When Mg on Al's site in α-Al2O3 in R-3c (charge 0, spin 1/2, about C1 symmetry, nucleus: Al with 6 O at 1.83 to 1.98 Å, 1.87 Å from the atom with the most spin) is calculated with HSE06, the ²⁷Al nuclear quadrupole coupling constant (NQCC) is -2.41 MHz, the nuclear quadrupole coupling asymmetry η is 0.41, the local spin population from Voronoi analysis is -0.009 electrons, the N$_s$↑ − N$_s$↓ in the atom's PAW sphere is -0.003 electrons, the p-orbital spin population in the atom's PAW sphere is -0.005 electrons and the d-projected spin magnetization within the atom's PAW sphere is -0.002 electrons. We ran HSE06 on carbon replacing nitrogen adjacent to an interstitial hydrogen atom in wurtzite aluminum nitride (charge -1, spin 1/2, about Cs symmetry, nucleus: Al with 3 N at 1.90 to 1.92 Å and 1 C at 1.92 Å, 3.64 Å from the atom with the most spin) (remark: this charge is never the stable one) and found that its ²⁷Al nuclear quadrupole coupling constant (NQCC) is -5.36 MHz, its nuclear quadrupole coupling asymmetry η is 0.57, its local spin population from Voronoi analysis is 0.066 electrons, its N$_s$↑ − N$_s$↓ in the atom's PAW sphere is 0.019 electrons, its p-orbital spin population in the atom's PAW sphere is 0.028 electrons and its d-projected spin magnetization within the atom's PAW sphere is 0.006 electrons.